First-principles data

Calculations on KYFeCl6 (space group P312) with PET-OMat-S (machine-learned potential) yield an elastic modulus C$_{44}$ of 6.01 GPa, a Poisson's ratio (Hill) of 0.301, a v$_L$ (polycrystal) of 3.215 km/s, a transverse sound velocity v$_t$ of the polycrystalline aggregate of 1.714 km/s and a θ$_D$ from elastic constants of 183.1 K.